Calculated properties

Crystal, Case, Functional, Remark, "log₁₀ of the uptake selectivity ratio, TiN(100) over Si₃N₄, at 150 °C", "log₁₀ of the uptake selectivity ratio, TiN(100) over Si₃N₄, at 250 °C", "log₁₀ of the uptake selectivity ratio, TiN(100) over Si₃N₄, at 350 °C"
bare TiN(100) substrate compared with an amorphous Si₃N₄ substrate exposing 4.3 NH₂ and 4.3 NH sites per nm², "initial uptake of RuO4 after the inhibitor pivalic acid (100 Pa; a full layer wherever it stays), 10 Pa precursor partial pressure", transition-state theory on rev-vdW-DF2//r2SCAN+rVV10 (no better than guessing on published processes), "this method missed its lab check on sticking probabilities; first steps on ideal surfaces, not a film's selectivity; one patch of a glass that a learned potential made; the slab has a lower form; this approach missed its lab check on selectivity; uptake on Si3N4 is rough; uptake on TiN(100) is rough", 2.3, 1.7, 1.0